Computed values

With LDA (VWN), we obtain for monoclinic Fe2PtPd4Ni5 (#6) (+2.25% equibiaxial strain in (001)) a magnetic moment of 0.9 μ_B/atom.

With HSE06, we obtain for tetragonal CaAu2Sn7 (#139) (+0.75% uniaxial strain parallel to [001]) a volume per atom of 26 A^3/atom.

With PBEsol+DMFT, we obtain for orthorhombic Mg3MnO4 (#47) (+1.6% equibiaxial strain in (010)) a maximum PM-phase persistent d-shell moment of 4.831 Bohr magnetons and a largest equal-time local magnetic moment of any d shell of 4.848 Bohr magnetons.

Calculations on tetragonal LuBiAl2O6 (#123) with HSE06 yield an E_form of -2.6 eV atom⁻¹.

With optPBE-vdW, we obtain for tetragonal Sc2IrCo (#141) an average DOS within approximately ±0.4 eV of the Fermi level of 0.409 states/eV per atom, a degree of spin polarisation around EF of 15.34 % and a largest single-site spin moment (m_max) of 0.433 Bohr magnetons.

With r²SCAN, we obtain for Hf3ZrO8 (Pmmm) a cell parameter a of 3.570 Å, a lattice parameter b of 5.048 Å, a unit cell dimension c of 7.139 Å, a volumetric mass density of 9.742 g/cc and an average distance from each atom to its closest neighbor of 2.181 Å.

Calculations on orthorhombic Sc3AsSeS (#44) (-1% equibiaxial strain in (001)) with r²SCAN yield a cell parameter a of 3.767 Å, a lattice parameter b of 5.327 Å, a unit cell dimension c of 11.53 Å, a volumetric mass density of 4.606 g/cc, an average distance from each atom to its closest neighbor of 2.636 Å and a minimum distance from Sc to its nearest neighbors of 2.607 Å.

Calculations on rhombohedral Hf2In2C (#166) (+3% equibiaxial strain in (0001)) with r²SCAN yield a cell parameter a of 3.430 Å, a unit cell dimension c of 30.05 Å, a volumetric mass density of 9.740 g/cc, an average distance from each atom to its closest neighbor of 2.502 Å, a minimum distance from In to its nearest neighbors of 2.797 Å and a distance from indium to the furthest atom in its first coordination sphere of 3.430 Å.